DFT results

| Crystal | Space group | Case | expt. | Method | Remark | Result |
|---|---|---|---|---|---|---|
| CeTi2Te6 | R-3 | - | - | DFT-r2SCAN | - | ΔHf -0.9 eV/atom |
| Na2Li5Cu2Cl11 | P-1 | - | - | DFT-r2SCAN | - | largest local moment 0.58 μ_B; net magnetization 0.00 T; E(lowest non-FM order) − E(FM) -6 meV per magnetic atom |
| K2Ti2O3S2 | C2/m | - | - | r2SCAN+rVV10 | - | net magnetic moment μ 0.0 μB per atom |
| Pb2AlBr7 | P31m | - | - | r2SCAN+rVV10 | - | mean atomic volume 35 A^3/atom |
| strontium iodide | Pnma | - | SrI2 (orthorhombic, Pbca): formation enthalpy -568 kJ/mol, or -1.96 eV/atom | DFT-PBE | - | ΔHf -1.7 eV/atom |
| Mn2IrIn | P4/mmm | - | - | DFT-r2SCAN | - | density 10.54 g/cm3; decomposition energy ΔEd (compound minus competing phases) 76 meV/atom; E_coh 4.25 eV/atom; D(EF) 0.39 per eV per atom |
| actinium iodide | P63/m | temperature: 1200 | - | PET-MAD | - | mean linear thermal expansion coefficient from 300 to 1200 K by molecular dynamics with a universal interatomic potential 45.5 ×10⁻⁶ K⁻¹; thermal expansion anisotropy (max − min over the cell axes) from 300 K to 1200 K in MD with a universal interatomic potential 76.3 ×10⁻⁶ K⁻¹ |
| cadmium dolomite (MgCd(CO3)2) | - | - | - | DFT-HSE06 | - | calculated direct band gap 6.50 eV |
| LuPtIn | P-62m | spin-restricted | - | DFT-r2SCAN | - | K0 116 GPa |
| LuAuOSe | Cmme | - | - | vdW-DF-cx | - | density 10.88 g/cm3; decomposition energy ΔEd (compound minus competing phases) 93 meV/atom |
| HgNiS2 | C2/m | - | - | DFT-HSE06 | - | calculated direct band gap 1.77 eV |
| VW6Os | I4/mmm | - | - | DFT-r2SCAN | - | mean atomic volume 15 A^3/atom |
| CdGa2GeN4 | I-4 | - | - | r2SCANh | - | calculated bandgap 2.0 eV |
| Ba2CuPdO4 | C2/m | - | - | DFT-r2SCAN | - | density 6.30 g/cm3; decomposition energy ΔEd (compound minus competing phases) 3 meV/atom; E_coh 4.76 eV/atom |
| LiVSe2 | P-3m1 | - | - | r2SCAN+rVV10 | the magnetic order is undecided | net magnetic moment μ 0.5 μB per atom |
| KCa(OH)3 | R3c | - | - | r2SCAN+rVV10 | - | calculated bandgap 4.6 eV |
| NiSi3P4 | P-43m | - | - | DFT-r2SCAN | - | density 3.20 g/cm3; decomposition energy ΔEd (compound minus competing phases) 17 meV/atom; E_coh 4.31 eV/atom |
| Rh4PbBiSb2 | Pm | no spin | - | DFT-r2SCAN | - | calculated bandgap 0.0 eV |
| RbCrCl3 | C2/c | - | - | r2SCAN+U | - | density 2.98 g/cm3; decomposition energy ΔEd (compound minus competing phases) -10 meV/atom |
| potassium tetrafluoroaluminate | P4/mmm | - | - | DFT-r2SCAN | - | ΔHf -3.6 eV/atom |
| beryllium selenide | R3m | - | - | HSEsol | - | mean atomic volume 17 A^3/atom |
| V2MoO6 | C2/m | - | - | r2SCAN+U | - | net magnetic moment μ 0.4 μB per atom |
| LiLaZnAs2 | P3m1 | - | - | DFT-HSE06 | - | calculated direct band gap 1.52 eV |
| La3Ni2Si2B12 | I4/mmm | - | - | DFT-r2SCAN | - | K0 164 GPa |
| Ti2Mn2SiC3 | P63/mmc | - | - | DFT-r2SCAN | - | mean atomic volume 10 A^3/atom |
| Ba3In2O5Cl2 | I4/mmm | - | - | r2SCAN+rVV10 | - | ΔHf -2.6 eV/atom |
| NaHgTl2 | P4/mmm | - | - | DFT-r2SCAN | - | net magnetic moment μ 0.0 μB per atom |
| Cs3CuSe2 | R-3c | - | - | DFT-PBE | - | mean atomic volume 45 A^3/atom |
| Cs2LiScCl6 | R-3m | - | - | DFT-PBE | - | density 3.03 g/cm3; decomposition energy ΔEd (compound minus competing phases) -2 meV/atom; E_coh 3.69 eV/atom |
| Pt3B | Imma | - | - | DFT-r2SCAN | - | net magnetic moment μ 0.0 μB per atom |
| NaCa3TaN4 | P-1 | - | - | DFT-PBE | - | ΔHf -1.0 eV/atom |
| lead iodate | C2/c | - | Pb(IO3)2 (phase not stated): formation enthalpy -118.4 kcal/mol (298 K) | DFT-PBE | - | ΔHf -0.5 eV/atom |